Computed values

Q: What does r²SCAN give for orthorhombic Au₂InSn₃ (Ibam, orthorhombic)?
A: The L* (CIELAB colour) is 86, the CIE a* is 2, the yellowness (b*) is 1 and the CIELAB chroma is 2.

Q: What does r²SCAN give for V2Mn3Ga3 (Immm)?
A: The L* (CIELAB colour) is 78, the CIE a* is -1, the yellowness (b*) is 0.00 and the CIELAB chroma is 1.

Q: What does r²SCAN give for monoclinic Y₆AgS₅ (C2/m, monoclinic)?
A: The L* (CIELAB colour) is 83, the CIE a* is -1, the yellowness (b*) is 16 and the CIELAB chroma is 16.

Q: What does r²SCAN give for orthorhombic RhPd₃Ge₂ (Pmc2₁, orthorhombic)?
A: The L* (CIELAB colour) is 77, the CIE a* is 2, the yellowness (b*) is 3 and the CIELAB chroma is 3.

Q: What does r2SCAN+rVV10 give for monoclinic Nb₂NiSe₄S₂ (C2/m, monoclinic)?
A: The L* (CIELAB colour) is 68, the CIE a* is 0.00, the yellowness (b*) is 3 and the CIELAB chroma is 3.

Q: What does r²SCAN give for orthorhombic YPd₆In₅ (Cmmm, orthorhombic)?
A: The L* (CIELAB colour) is 78, the CIE a* is 1, the yellowness (b*) is 4 and the CIELAB chroma is 4.

Task: estimate the r²SCAN result for orthorhombic PdAu₅Zn₂ (Pbam, orthorhombic).
Answer: L* (CIELAB colour) 82, CIE a* 3, yellowness (b*) 9 and CIELAB chroma 9

Q: What does r²SCAN give for rhombohedral YCu₈In₃ (R3m, rhombohedral)?
A: The L* (CIELAB colour) is 85, the CIE a* is -1, the yellowness (b*) is 7 and the CIELAB chroma is 7.